Simulation summary

| Compound | Space group | Method | Remark | E_form [eV/atom] |
|---|---|---|---|---|
| PtPdSi2 | Pmn2_1 | PBE | doubtful: it includes the strain energy of another functional's geometry | -0.6 |